First-principles data

crystal	case	theory	remark	overall reaction energy per removed atom [eV]
(10$\bar{1}$0)-oriented LaCl$_3$ surface	reaction La* + 3 Cl* + PF3(g) → La vacancy + LaCl3(PF3)(g) at a top La atom (originally bonded to 8 Cl), cell area 1.96 nm²	r²SCAN+rVV10	not checked against measurements	4.42